[LAK on r2SCAN geometries] amorphous InGaZnO4 (cooled at 3 K/ps), O atom (bonded to 2 In and 2 Zn at 1.97 to 2.19 Å), defect-free, quenched sample 7 (remark: such values missed their lab check; a learned potential made the glass): ¹⁷O quadrupolar coupling constant C_Q = 2.72 MHz